rev-vdW-DF2 run on BaTeI in C2/m, (100) facet finished: ionisation energy = 4.90 eV
r²SCAN+rVV10 run on PbTiB2O6 in R-3, (0001) facet finished: ionisation energy = 5.30 eV
r²SCAN+rVV10 run on RhAsO4 in I41md, (100) facet finished: ionisation energy = 6.54 eV
r²SCAN+rVV10 run on BeCN2 in Pnma, (011) facet finished: ionisation energy = 5.65 eV
r²SCAN+rVV10 run on β-MgCl2 in P-3m1, (0001) surface finished: ionisation energy = 8.46 eV
r2SCAN run on YBO3 in R-3c, (10-14) surface finished: ionisation energy = 6.19 eV
r²SCAN+D4 run on LaOI in P4/nmm, (001) surface finished: ionisation energy = 6.83 eV
r²SCAN+rVV10 run on Th2N2Te in P-3m1, (01-11) facet finished: ionisation energy = 4.35 eV
r2SCAN run on OsPS in P21/c, (100) facet finished: ionisation energy = 5.31 eV
r²SCAN+rVV10 run on scheelite-type HfSiO4 in I41/a, (001) facet finished: ionisation energy = 7.80 eV
r²SCAN+D4 run on SmSI-type HfNCl, (0001) facet finished: ionisation energy = 6.87 eV
r²SCAN+rVV10 run on Rb2RaO2 in P-3m1, (0001) surface finished: ionisation energy = 1.65 eV